DFT results

surface-bound CN on the (111) facet of molybdenum, slab area 1.2 × 10⁻¹⁴ cm² per cell by r2SCAN+rVV10//rev-vdW-DF2 => mean energy of formation per adspecies at a surface density of 0.8 nm⁻², relative to CH4(g), NH3(g) and H2(g) 0.76 eV, mean energy of formation per adspecies at a surface density of 3.3 nm⁻², relative to CH4(g), NH3(g) and H2(g) 0.63 eV, mean energy of formation per adspecies at a surface density of 5.8 nm⁻², relative to CH4(g), NH3(g) and H2(g) 0.87 eV, mean energy of formation per adspecies at a surface density of 7.5 nm⁻², relative to CH4(g), NH3(g) and H2(g) 1.02 eV, mean energy of formation per adspecies at a surface density of 9.2 nm⁻², relative to CH4(g), NH3(g) and H2(g) 1.38 eV